DFT results

PbAt2, sheet, two layers, turned 180°, At over At / rev-vdW-DF2 / calculated band gap 1.91 eV
iron cobalt zinc silicide (FeCoZnSi) (space group P4/mmm, tetragonal), 1 + 1 superlattice / PET-OMat-S (machine-learned potential) / atomic volume 11.3 Å3/atom
Zr2PtCo3Si2Ge2 (space group Pmm2, orthorhombic), 1 + 1 superlattice / MACE-MPA-0 (machine-learned potential) / atomic volume 14.8 Å3/atom
BaPbZn2Sb2F2 (space group P4mm, tetragonal), 1 + 1 superlattice / vdW-DF-C09 / formation enthalpy -1.43 eV atom⁻¹